Computed values

crystal; space group; method; result
LaPd2; P6/mmm; MACE-MPA-0 (machine-learned potential); formation energy -0.76 eV/atom
TiRuGe; P4/nmm; GGA-PBEsol; bulk modulus 147 GPa